According to r2SCAN, the (100) surface of AlIn2P2Sb [Imm2] (10.5 Å thick) has a VBM depth below vacuum of 5.13 eV.